DFT results

Si2N2O [Cmc21], Al on Si's site next to a vacancy of O, charge -1, C1 symmetry; RPBE at r2SCAN's lattice; interatomic distance d_Al–N from the defect Al, averaged over 3 adjacent N atoms 1.869 Å